First-principles data

Q: What does a collision-limit estimate on ωB97M(2)//PBE0-D3(BJ) give for the gas-phase reaction BF3(PMe3) → BF3 + PMe3 (remark: not checked against measurements)?
A: The log10 k_∞ (s⁻¹), upper bound, 200 °C is 11.1, the log10 k_∞ (s⁻¹), upper bound, 300 °C is 12.3 and the log10 k_∞ (s⁻¹), upper bound, 400 °C is 13.1.

Task: estimate the a collision-limit estimate on CCSD(T)//PBE0-D3(BJ) result for the gas-phase reaction LiI → Li + I (remark: not checked against measurements).
Answer: log10 k_∞ (s⁻¹), upper bound, 200 °C -22.5, log10 k_∞ (s⁻¹), upper bound, 300 °C -16.0 and log10 k_∞ (s⁻¹), upper bound, 400 °C -11.5